Crystal; System; Functional; Remark; Result
homogeneous gas reaction MoO₂I₂ + HI → MoO(OH)I₃ (addition route); -; PBE0-D3(BJ)//ωB97X-D3(BJ); not checked against measurements; reaction enthalpy ΔH_r (298 K) -7.8 kJ/mol
gas-phase reaction Mo(MeCp)(CO)(NO) + Si(OH)2(OSiH3)2 → MoH(OSi(OH)(OSiH3)2)(MeCp)(CO)(NO); "second reactant: a molecular model of a geminal silanol; surface modeled: silica"; ωB97M-V//ωB97X-D3(BJ); not checked against measurements; "reaction enthalpy ΔH_r (298 K) -130.9 kJ/mol; ΔG_rxn (100 °C, 1 bar) -49.0 kJ/mol; ΔG_rxn (200 °C, 1 bar) -26.3 kJ/mol; ΔG_rxn (300 °C, 1 bar) -3.7 kJ/mol; ΔG_rxn (400 °C, 1 bar) 19.0 kJ/mol"